Computed values

Within optB88-vdW, a neutral molybdenum-on-tungsten antisite (site 2 of 2) in hexagonal ordered W$_{0.75}$Mo$_{0.25}$S$_2$ (space group P$\bar{6}$m2) (48-atom cell, chemical potentials of the pure elements) (remark: doubtful: it includes the strain energy of another functional's geometry) is found to have a formation energy of -0.3 eV.
Selenium substituting for sulfur (next to 3 Cd and 3 Zn) in trigonal MgCdZnS$_3$ (space group P3m1) (site fraction 1/12) was studied in HSE, where its calculated widest gap near the Fermi level equals 1.644 eV and its calculated gap between filled and empty levels equals 1.644 eV.
Within PBE+D3(BJ), lead substituting for gallium (site 1 of 3) in trigonal ordered In$_{0.25}$Ga$_{0.75}$Te (space group P3m1) (site fraction 1/12) (remark: doubtful: the moment doesn't fit the electron count, so bands are partly filled on this k-mesh) is found to have a calculated gap between filled and empty levels of 0.000 eV.
Within GGA-PBEsol, orthorhombic IrPtSi$_2$ (space group Pmc2$_1$) is found to have a lattice constant a of 3.543 Å, a lattice constant b of 6.020 Å and a lattice constant c of 5.437 Å.
Within LDA, trigonal ordered Mg$_{0.5}$Zn$_{0.5}$Se (11$\bar{2}$0) (space group P3m1) (10.2 Å thick film) (remark: doubtful: it includes the strain energy of another functional's geometry) is found to have a surface energy of 0.5 J/m².
Within optB88-vdW, the (010) surface of Zr3CN2 (space group Immm) (6.9 Å film) is found to have a work function of 2.7 eV.
When WSe2 (P63/mmc) is measured, the band gap is 1.2 eV (2H, bulk, indirect). 2H-WSe2 (space group P63/mmc) was studied in r2SCAN+rVV10, where its calculated widest gap near the Fermi level equals 0.972 eV and its calculated gap between filled and empty levels equals 0.972 eV.
ScAlInN3 (space group Cc) was studied in vdW-DF-cx, where its calculated band gap equals 2.1 eV.
Measurements on bulk MgO (rock-salt, Fm-3m) find a band gap of 8.0 eV (approximate value). MgO (001) (10.5 Å thick film) was studied in GLLB-SC, where its calculated band gap equals 7.9 eV.
tetragonal CsSnI$_2$Cl (space group P4/mmm) was studied in r²SCAN, where its hole mass (harmonic mean over directions) equals 0.054 m_e.
Within revPBE+D3(BJ), rhombohedral InGaPAs (11$\bar{2}$0) (space group R3m) (6.2 Å thick film) is found to have a calculated band gap of 0.6 eV.
Within r²SCAN, antimony substituting for copper in tetragonal SnCuO$_2$ (space group P4mm) (site fraction 1/8) (remark: doubtful: it includes the strain energy of another functional's geometry) is found to have a substitution energy of -2.0 eV.
Within GGA-PBE, tetragonal CoAgAl$_2$ (110) (space group P4/mmm) (4.1 Å thick film) is found to have a net magnetic moment of 0.2 μB per atom.
Within LDA, a neutral aluminum-on-phosphorus antisite in orthorhombic ordered AlP$_{0.25}$As$_{0.75}$ (space group Pmm2) (32-atom supercell at -2.4% (001) epitaxial strain) is found to have a calculated gap between filled and empty levels of 0.000 eV.
monoclinic TiZrSn$_2$S$_8$ (space group C2/m) was studied in GGA-PBEsol, where its density equals 3.944 g/cm³, its mean distance to the nearest neighbour equals 2.485 Å, its lattice constant a equals 12.34 Å, its lattice constant b equals 7.296 Å, its lattice constant c equals 7.071 Å and its β of the conventional cell equals 123.1 °.
tetragonal IrCuAl$_2$ (space group P4/mmm) was studied in LDA (VWN), where its density of states within about 0.2 eV of the Fermi level equals 0.266 states/eV per atom and its mean Fermi velocity equals 7.264 10⁵ m/s.
A freestanding sheet of B$_4$P$_3$N was studied in GGA-PBE, where its ionization potential equals 5.3 eV.
zinc-blende AlP (space group F-43m) was studied in LDA, where its volume equals 20 Å³ per atom.
orthorhombic TiPtSi$_2$ (100) (space group Pmn2$_1$) (6.1 Å thick film) was studied in GGA-PBE, where its density of states within about 0.2 eV of the Fermi level equals 0.628 states/eV per atom.
Within PBE0@PBE, trigonal Zn$_3$S$_2$Se (11$\bar{2}$0) (space group P3m1) (5.8 Å thick film) is found to have an electron affinity of 3.0 eV.
Within PW91, Se substituting for P in Li2GaPTe (space group P4/mmm) (1 in 5) is found to have a density of states within about 0.4 eV of the Fermi level of 0.224 states/eV per atom.
Magnesium substituting for zinc in tetragonal ZnCr$_2$S$_4$ (space group I4$_1$/amd) (site fraction 1/4) was studied in GGA-PBE, where its net spin moment of the cell equals 24 μB and its largest spin moment on one atom equals 2.905 μB.
Within r2SCAN+D3(BJ)-ATM, the neutral vanadium vacancy in trigonal MoVS$_4$ (space group P$\bar{3}$m1) (48 atoms per supercell) is found to have a density of states within about 0.4 eV of the Fermi level of 0.203 states/eV per atom, a spin polarisation near the Fermi level of -16.10 %, a net spin moment of the cell of 3.542 μB and a largest spin moment on one atom of 0.848 μB.
Within GGA-PBEsol, tetragonal ordered HgSe$_{0.8}$Te$_{0.2}$ (space group I$\bar{4}$m2) is found to have a volume of 30 Å³ per atom.